With r²SCAN+rVV10, we obtain for Al2Te2S (P21/c) a formation enthalpy of -0.7 eV per atom.

Calculations on Ti5Mn4 (I4/mmm) with r2SCAN meta-GGA yield a mass density of 5.75 g/cm³, a decomposition energy ΔEd (compound minus competing phases) of 71 meV per atom, an atomisation energy per atom of 4.08 eV per atom and a total density of states (TDOS) at EF of 1.00 per eV per atom.

With DFT (PBEsol), we obtain for VMo2MnB8 (R3m) a rigidity modulus of 224 GPa and an E of 538 GPa.

With r²SCAN+U+rVV10, we obtain for CrReF7 (P21) a volume of 13 Å3/atom.